Task: estimate the HSE06 result for K2ZnO2 (Ibam).
Answer: calculated least direct gap 3.82 eV

Q: What does r2SCAN+rVV10 give for a neutral vacant Te site in rhombohedral Cu3TbTe3 (No. 148) (Te-rich)?
A: The defect formation energy is 2.47 eV.